DFT results

crystal; symmetry; case; functional; remark; axial ⁹³Nb hyperfine coupling b (A∥ = a + 2b) [MHz]
monoclinic zirconia; #14; Nb–O complex (Nb(Zr)–Oᵢ), charge -2, spin 1/2, about C1 symmetry, nucleus: Nb with 8 O at 2.04 to 2.39 Å, part of the defect and with the most spin; DD-PBE0 on HSE06 geometries; "transition-metal guests' couplings missed their lab check; the orbital term is left out, and may be large"; 97.9
monoclinic hafnium oxide; #14; Nb–S complex (Nb(Hf)–S(O)), charge -1, spin 1, on the O site with 3 Hf at a mean 2.08 Å, about C1 symmetry, nucleus: Nb with 6 O at 2.16 to 2.25 Å and 1 S at 2.34 Å, part of the defect and with the most spin; HSE; "transition-metal guests' couplings missed their lab check; the orbital term is left out, and may be large"; 25.2